Calculated properties

r2SCAN+rVV10 predicts that Ce(HPO3)2 (P-3m1) has an average QTAIM atomic volume of Ce of 16.0 Å3, an average QTAIM atomic volume of H of 9.9 Å3, an average QTAIM atomic volume of P of 3.7 Å3 and an average QTAIM atomic volume of O of 17.5 Å3. r²SCAN gives Cs2 Ge1 Te4 (Pnma, no. 62) a non-SOC r2SCAN band gap of 0.67 eV. r2SCAN+rVV10 shifted to the HSE06 gap gives C$_{18}$H$_{20}$N$_8$O$_2$Pt (P$\bar{1}$, no. 2) a photon energy hν at the 1 per micron onset of direct absorption of 4.41 eV, a theoretical optical absorption onset relative to E$_g$ of 0.66 eV, a photon energy hν at the 10 per micron onset of direct absorption of 4.66 eV, an absorption coefficient at 589 nm from direct transitions of 0.00 per μm and a maximum theoretical PV efficiency for a 0.5-micrometer-thick absorber (direct absorption only) of 0.0 %. r2SCAN+rVV10 predicts that Bi4 Br2 Ru1 (C2/m, no. 12) has a density of states effective mass of holes of 7.0 m_e, an effective DOS N$_v$ (T = 300 K) of 4.6e+20 per cm³ and an energy separation ΔE to the next valence band of 0.21 eV. r²SCAN gives Ba2 La2 O13 Si4 (P$\bar{1}$, no. 2) an average QTAIM atomic volume of Ba of 23.9 Å3, an average QTAIM atomic volume of La of 18.1 Å3, an average QTAIM atomic volume of Si of 2.8 Å3 and an average QTAIM atomic volume of O of 15.5 Å3. r²SCAN gives Ag3 F7 Mg1 (C2/m, no. 12) a Pugh's ductility index (B/G) of 3.05, a longitudinal sound velocity of 4.04 km s⁻¹, a sound velocity v$_T$ (shear mode) of 1.93 km s⁻¹, a Debye sound velocity v$_D$ of 2.17 km s⁻¹, a Debye temperature of 272 K and a lower limit of lattice thermal conductivity of 0.78 W/(m·K). r²SCAN gives Sr2MgIr2 (Immm) a stiffness matrix element C$_{44}$ of 26.0 GPa, a stiffness matrix element C$_{55}$ of 34.9 GPa and a stiffness matrix element C$_{66}$ of 37.9 GPa. r²SCAN predicts that W3Mo (Immm) has a plasma frequency ω$_p$ of 7.34 eV, an RMS Fermi velocity of 8.89 ×10⁵ m/s, a product of electrical resistivity ρ and carrier mean free path λ of 8.58 ×10⁻¹⁶ Ω m², a smallest intraband plasma frequency of 7.27 eV, an ω$_p$,max of 7.37 eV and a product of resistivity and electron mean free path along the most favourable axis of 8.42 ×10⁻¹⁶ Ω m². r²SCAN gives Ge3 Ir1 Y4 (Pmm2, no. 25) an yttrium 4d density of states at the Fermi energy per eV per yttrium atom of 0.72, an iridium 5d density of states at the Fermi energy per eV per iridium atom of 0.54, a germanium 4s density of states at the Fermi energy per eV per germanium atom of 0.016 and a germanium 4p density of states at the Fermi energy per eV per germanium atom of 0.30. r²SCAN predicts that Cu2PdSi (Cmcm) has a spectral reflectance R(λ) at 450 nm of 52 %, a spectral reflectance R(λ) at 550 nm of 60 %, a spectral reflectance R(λ) at 633 nm of 66 % and a spectral reflectance R(λ) at 650 nm of 66 %. HSE06 gives orthorhombic distrontium silicide a theoretical band gap of 0.8 eV. r2SCAN+rVV10 predicts that Ba2 Ga1 Pd2 (R$\bar{3}$m, no. 166) has a mean net atomic charge of Ba from Bader analysis of 0.78 e, a mean net atomic charge of Pd from Bader analysis of -0.88 e and a mean net atomic charge of Ga from Bader analysis of 0.18 e. r²SCAN predicts that La4 Ni1 Pt3 (Pmm2, no. 25) has a volume per atom of 25 A^3/atom. HSE06 predicts that O9 Pd1 V3 (C2/c, no. 15) has a theoretical smallest valence-to-conduction band separation at the same k-point of 1.62 eV. r²SCAN gives Al1 As2 Li3 Mo2 O14 (P$\bar{1}$, no. 2) a stiffness matrix element C$_{11}$ of 164 GPa, a stiffness matrix element C$_{12}$ of 50.3 GPa, a stiffness matrix element C$_{13}$ of 46.3 GPa, a stiffness matrix element C$_{22}$ of 173 GPa, a stiffness matrix element C$_{23}$ of 62.0 GPa and a stiffness matrix element C$_{33}$ of 178 GPa. r²SCAN predicts that Sc2SbSe (P-6m2) has a bare conduction-electron plasma energy E$_p$ of 3.31 eV, a minimum unscreened plasma energy over polarizations of 3.14 eV, an energy of the lowest-lying plasmon of 17.12 eV, an absorptance averaged over the solar spectrum in the opaque limit of 62 %, a luminous transmittance T$_{lum}$ for a 10 nm thin film of 45 % and a spectral extent of optical hyperbolicity of 0.00 eV.